{"formula": "monoclinic Ag2La4As4SO", "sg": "Cm", "xc": "HSE06", "remark": "doubtful: the cell and its end members may not have kept one structure", "mixing energy relative to La2AgAs2O and La2AgAs2S in the C2/m structure [meV per atom]": 41.36}